Computed values

In-Ga-O in the amorphous phase (In:Ga at. ratio 1:2), Ga atom (bonded to 4 O at 1.82 to 1.91 Å), defect-free quenched configuration #7 by r2SCAN with semicore states (remark: such values missed their lab check; a learned potential made the glass) → quadrupole coupling C_Q of ⁷¹Ga -25.4 MHz
Al2SbAs (P-4m2), interstitial Ru, an ordered alloy by r2SCAN+rVV10 with HSE06 band edges (remark: a lower state may be missing) → lowest stable charge 0.00 e
amorphous multicomponent oxide with In, Ga and Zn cations in a mole ratio of 3:1:1, Zn atom (neighbours O at 1.97, 2.00 and 2.01 Å; H at 1.67 Å; nearest metal Zn at 3.29 Å; 1.67 Å from the defect) at an O vacancy holding two H (charge 0; as two H on metals; the missing O was bonded to 3 In and 1 Zn; nearest metals In at 2.1 Å, In at 2.1 Å, Zn at 2.3 Å, In at 2.5 Å and Zn at 2.9 Å) by r2SCAN ΔSCF (remark: not checked against measurements; a learned potential made the glass) → core-level Zn 2p binding-energy shift (relative to its element's mean in the defect-free film) -0.03 eV
wurtzite AlN (P63mc, No. 186), S(N)–V(Al) pair, charge +1, spin 3/2, about Cs symmetry, nucleus: N with 4 Al at 1.89 Å, 2.87 Å from the atom with the most spin, mean of 2 alike by HSE06 (remark: the ground state is unsure) → net p spin on the atom (in its PAW sphere) 0.029 electrons
amorphous HfO2/amorphous InGa3Zn2O8 heterostructure, Ga vacancy with added 2 H (charge +2; spin moment 1 μB; 2.3 Å into the amorphous InGa3Zn2O8 from the interface; nearest its centre are In at 1.5 Å, O at 1.7 Å and O at 1.9 Å) in a stack by PBEsol on HSE06 geometries (remark: atoms' shifts narrowly missed their lab check; one small model of the interface; includes a wider rearrangement of the stack; an unsure alignment; atoms move off their sites; the passivant doesn't stay bonded at the defect) → initial-state Ga 2p binding-energy shift caused by the defect (one atom 5.7 Å from the defect's centre) -0.13 eV, initial-state O 1s binding-energy shift caused by the defect (one atom 5.9 Å from the defect's centre) 0.25 eV
W-substituted BaZrO3 perovskite (1 W replacing Zr, 1 Ba vacancy, 8-f.u. cell), most stable of the configurations tested, unstressed R3m structure by DD-PBE0 on r2SCAN+rVV10 geometries (remark: not checked against measurements) → theoretical band gap 4.11 eV
amorphous In-Ga oxide (In:Ga = 1:5), Ga atom (bonded to 4 O at 1.80 to 1.86 Å), defect-free, quenched sample 5 by r2SCAN with semicore states (remark: such values missed their lab check; a learned potential made the glass) → quadrupole coupling C_Q of ⁷¹Ga 11.5 MHz
4H-SiC(0001), with one OH on each top Si atom, recoil ejection of H from the surface, outermost H atom with 1 H-O bond to the surface, recoil along the outward surface normal, 0.98 nm² cell, 0 K by r2SCAN → length of its H-O bond to the surface (before the kick) 0.97 Å, Bader charge of the kicked H (before the kick) 0.67 e, mean Bader charge of the O bonded to it (before the kick) -1.47 e